tetragonal GeS₂SiZr₂ in P-4m2
functional: LAK
heat of formation: -1.2 eV per atom

anti-Ruddlesden-Popper Ba₄OSb₂ in I4/mmm
functional: SCAN
heat of formation: -1.7 eV per atom

GdGa2AlO6 in R3, +0.75% uniaxial strain along [0001]
functional: MACE-MPA-0 (machine-learned potential)
ΔE vs. the undeformed cell: 0.378 meV/atom
uniaxial stress σ (positive in tension): 1.515 GPa

tetragonal Ba₂TiMnO₆ (barium titanium manganese oxide) in P4/mmm
functional: DFT-LDA
remark: not the ground state
density of states within about 0.2 eV of the Fermi energy: 0.183 states/eV per atom
spin polarization ratio near the Fermi energy: 95.67 %
largest local magnetic moment (spin contribution): 2.545 μ_B

vacancy-ordered double perovskite Br₆K₂Sn in Fm-3m
functional: hybrid DFT (HSE06)
calculated band-gap energy: 2.3 eV

monoclinic InGaAlN₃ (indium gallium aluminum nitride) in Cm
functional: DFT-LDA
remark: doubtful: it includes the strain energy of another functional's geometry
heat of formation: -0.8 eV per atom

NaCl-type PSn
functional: vdW-DF-C09
density of states within about 0.2 eV of the Fermi energy: 0.311 states/eV per atom
mean Fermi speed: 14.31 10⁵ m/s

tetragonal Mn₆AgZnN₂ (manganese silver zinc nitride) in P4/mmm
functional: SevenNet-0 (machine-learned potential)
G_VRH: 38.88 GPa
modulus of elasticity (Hill average): 98.16 GPa
second-order elastic constant C11: 134.0 GPa
second-order elastic constant C12: 35.66 GPa
second-order elastic constant C13: 32.82 GPa
second-order elastic constant C33: 149.4 GPa

hexagonal Nb₅MoN₆ (niobium molybdenum nitride) in P-6m2, biaxial ε_∥ = -1.6%, (0001) plane
functional: MACE-MPA-0 (machine-learned potential)
volume: 11 Å³/atom

4H-Ag in P6₃/mmc, relaxed from P63/mmc
functional: DFT (r2SCAN)
remark: doubtful: it includes the strain energy of another functional's geometry
ΔE vs. FCC: 3.60 meV/atom

Cd2Sb2O7 in Fd-3m, +2% uniaxial strain along [001]
functional: DFT (PBEsol)
remark: doubtful: the differences between the cells may be largely numerical noise or rounding
m_h* (harmonic average over directions): 2.696 m_e

trigonal CN₂Nb₃Ta₃ in P3m1, biaxial ε_∥ = -1.5%, (0001) plane
functional: MACE-MPA-0 (machine-learned potential)
volume: 13 Å³/atom